First-principles data

We ran r²SCAN on Pt5Cu3 (R-3m, no. 166) and found that its mean Bader basin volume V_Bader of Pt is 16.1 Å³ and its mean Bader basin volume V_Bader of Cu is 10.7 Å³.
We ran r2SCAN+U on SrCr2F6 (C2/m, no. 12) and found that its mean Bader basin volume V_Bader of Sr is 17.8 Å³, its mean Bader basin volume V_Bader of Cr is 10.9 Å³ and its mean Bader basin volume V_Bader of F is 16.4 Å³.
When Ni3Cu4Zn (C2/m, no. 12) is calculated with r²SCAN, the mean Bader basin volume V_Bader of Ni is 11.4 Å³, the mean Bader basin volume V_Bader of Cu is 11.1 Å³ and the mean Bader basin volume V_Bader of Zn is 10.8 Å³.
When La3Pt2Si4 (C2/m, no. 12) is calculated with r²SCAN, the mean Bader basin volume V_Bader of La is 21.8 Å³, the mean Bader basin volume V_Bader of Pt is 27.5 Å³ and the mean Bader basin volume V_Bader of Si is 20.1 Å³.
When Y2Pd3Zn (P63/mmc, no. 194) is calculated with r²SCAN, the mean Bader basin volume V_Bader of Y is 15.8 Å³, the mean Bader basin volume V_Bader of Pd is 21.6 Å³ and the mean Bader basin volume V_Bader of Zn is 15.1 Å³.
When barium pyroborate (Ba2B2O5) (P-1, no. 2) is calculated with r²SCAN, the mean Bader basin volume V_Bader of Ba is 25.5 Å³, the mean Bader basin volume V_Bader of B is 1.8 Å³ and the mean Bader basin volume V_Bader of O is 17.4 Å³.
When Rb2AuTaS4 (Fddd) is calculated with r2SCAN+rVV10, the mean Bader basin volume V_Bader of Rb is 29.3 Å³, the mean Bader basin volume V_Bader of Au is 25.0 Å³, the mean Bader basin volume V_Bader of Ta is 14.0 Å³ and the mean Bader basin volume V_Bader of S is 32.6 Å³.
We ran r²SCAN on MgHfCu2 (P4/mmm, no. 123) and found that its mean Bader basin volume V_Bader of Mg is 6.2 Å³, its mean Bader basin volume V_Bader of Hf is 14.9 Å³ and its mean Bader basin volume V_Bader of Cu is 21.9 Å³.
When La4GeBiTe2 (P2/m) is calculated with r2SCAN+rVV10, the mean Bader basin volume V_Bader of La is 24.7 Å³, the mean Bader basin volume V_Bader of Ge is 39.1 Å³, the mean Bader basin volume V_Bader of Bi is 44.6 Å³ and the mean Bader basin volume V_Bader of Te is 44.1 Å³.
We ran r²SCAN on strontium selenate (SrSeO4) (Cmcm, no. 63) and found that its mean Bader basin volume V_Bader of Sr is 17.1 Å³, its mean Bader basin volume V_Bader of Se is 8.2 Å³ and its mean Bader basin volume V_Bader of O is 17.4 Å³.
When Ta10Ga6C (P-31m, no. 162) is calculated with r²SCAN, the mean Bader basin volume V_Bader of Ta is 15.6 Å³, the mean Bader basin volume V_Bader of Ga is 16.8 Å³ and the mean Bader basin volume V_Bader of C is 11.8 Å³.
When CaBiS2F (P4/nmm) is calculated with r2SCAN+rVV10, the mean Bader basin volume V_Bader of Ca is 12.7 Å³, the mean Bader basin volume V_Bader of Bi is 22.2 Å³, the mean Bader basin volume V_Bader of S is 29.2 Å³ and the mean Bader basin volume V_Bader of F is 12.8 Å³.
We ran r²SCAN on Hf6Rh7Ga16 (Fm-3m, no. 225) and found that its mean Bader basin volume V_Bader of Hf is 15.2 Å³, its mean Bader basin volume V_Bader of Rh is 19.1 Å³ and its mean Bader basin volume V_Bader of Ga is 14.7 Å³.
When MnGa4Al (I4/mcm) is calculated with r²SCAN, the mean Bader basin volume V_Bader of Mn is 15.1 Å³, the mean Bader basin volume V_Bader of Ga is 18.4 Å³ and the mean Bader basin volume V_Bader of Al is 10.5 Å³.
When NaAcSn2Br8 (P2/m, no. 10) is calculated with r2SCAN+rVV10, the mean Bader basin volume V_Bader of Na is 9.7 Å³, the mean Bader basin volume V_Bader of Ac is 25.8 Å³, the mean Bader basin volume V_Bader of Sn is 23.7 Å³ and the mean Bader basin volume V_Bader of Br is 41.8 Å³.
When UO2(O2)·4H2O (C2/c, no. 15) is calculated with r2SCAN+rVV10, the mean Bader basin volume V_Bader of U is 14.3 Å³, the mean Bader basin volume V_Bader of O is 16.4 Å³ and the mean Bader basin volume V_Bader of H is 1.6 Å³.
When MnPdSb6 (C2/m, no. 12) is calculated with r2SCAN+rVV10, the mean Bader basin volume V_Bader of Mn is 13.7 Å³, the mean Bader basin volume V_Bader of Pd is 20.3 Å³ and the mean Bader basin volume V_Bader of Sb is 29.2 Å³.
We ran r2SCAN+rVV10 on LaRhSb (I41md, no. 109) and found that its mean Bader basin volume V_Bader of La is 22.3 Å³, its mean Bader basin volume V_Bader of Rh is 24.4 Å³ and its mean Bader basin volume V_Bader of Sb is 27.9 Å³.
When Tl3Re2OBr10 (I4/mmm, no. 139) is calculated with r2SCAN+rVV10, the mean Bader basin volume V_Bader of Tl is 30.7 Å³, the mean Bader basin volume V_Bader of Re is 13.9 Å³, the mean Bader basin volume V_Bader of O is 13.2 Å³ and the mean Bader basin volume V_Bader of Br is 33.2 Å³.
When Rb2AmCl5 (Pnma, no. 62) is calculated with r2SCAN+rVV10, the mean Bader basin volume V_Bader of Rb is 26.3 Å³, the mean Bader basin volume V_Bader of Am is 19.6 Å³ and the mean Bader basin volume V_Bader of Cl is 31.8 Å³.
We ran r²SCAN on Hf6SnC (R-3, no. 148) and found that its mean Bader basin volume V_Bader of Hf is 19.6 Å³, its mean Bader basin volume V_Bader of Sn is 29.1 Å³ and its mean Bader basin volume V_Bader of C is 14.3 Å³.
We ran r²SCAN on ZrNi15Zn4 (P4/mmm, no. 123) and found that its mean Bader basin volume V_Bader of Zr is 11.7 Å³, its mean Bader basin volume V_Bader of Ni is 11.6 Å³ and its mean Bader basin volume V_Bader of Zn is 10.5 Å³.
When K2NiH6 (Fm-3m, no. 225) is calculated with r²SCAN, the mean Bader basin volume V_Bader of K is 21.7 Å³, the mean Bader basin volume V_Bader of Ni is 11.6 Å³ and the mean Bader basin volume V_Bader of H is 11.0 Å³.
When RbPd(SO4)2 (P-1, no. 2) is calculated with r²SCAN, the mean Bader basin volume V_Bader of Rb is 25.5 Å³, the mean Bader basin volume V_Bader of Pd is 17.8 Å³, the mean Bader basin volume V_Bader of S is 3.7 Å³ and the mean Bader basin volume V_Bader of O is 15.7 Å³.